LDA gives Sn-doped polar orthorhombic HfO₂ (Pca2₁) with Sn on 18.8% of cation sites (stress-free, one quasi-random Hf26Sn6O64 cell, lowest unconstrained path found for polarization reversal in 32 formula units) (remark: not checked against measurements; the path passes a structure below both polar states; the saddle is unconfirmed; its saddle is one of uniform reversal) a switching barrier of 63.4 meV per formula unit.